DFT results

a free-standing (001) film of 2 cation layers cut from monoclinic (P21/c) Hf0.5Zr0.5O2, Hf and Zr in alternate planes, with 2 × (O replaced by 2 F) on each face per 27 Å² cell
functional: HSE06 on r2SCAN+rVV10 geometries
remark: not checked against measurements; the k-mesh can miss a band edge
E_vac − E_VBM at the surface with the higher E_vac: 10.91 eV
depth of the valence band maximum below the lower of the two surface vacuum levels: 10.81 eV
electron affinity (EA) at the higher-vacuum-level face: 4.49 eV
χ (surface with lower E_vac): 4.40 eV
calculated electronic band gap (counting any surface states): 6.41 eV

otherwise H-covered Si(001)-2×1, band of the scissor of SiH2 bonded to two Si (one mode per cell) at the reacting site before the step Cl* + H* → HCl(g) (with one atom from each of two neighbouring top atoms that aren't dimerised (SiH-Cl and SiH-H); each site atom also has an outer H), 2.4 nm² cell
functional: r2SCAN+rVV10
harmonic normal-mode frequency: 905 cm⁻¹
ω_harm (D in place of H): 653 cm⁻¹

dissociation of an isolated C₂F₅COF molecule into CF₃CF₂CO and F⁻ upon capture of a free electron, parent molecule: pentafluoropropionyl fluoride
functional: r2SCAN-D4//ωB97X-D3(BJ)
remark: not checked against measurements
0 K thermochemical threshold energy: 1.73 eV

gas-phase dissociative electron attachment e⁻ + GaMe2(GeH3) → GaMe(GeH3) + CH3⁻
functional: ωB97M-V//ωB97X-D3(BJ)
remark: not checked against measurements
0 K thermochemical threshold energy: 3.09 eV